Crystal	System	Method	Remark	IR intensity per cell with the field normal to the surface [km/mol]
SiO2(101) (α-cristobalite, 4.9 single silanols/nm²)	band of the O-C stretch of CH3 bonded to O (the 3rd highest in wavenumber of 3 such; one mode per cell) at the reacting site after the step O-H* + Hf(OMe)4 → O-Hf(OMe)3* + MeOH, slab model with a cell area of 1.6 nm²	r²SCAN+rVV10	not checked against measurements; the product may have lower forms	12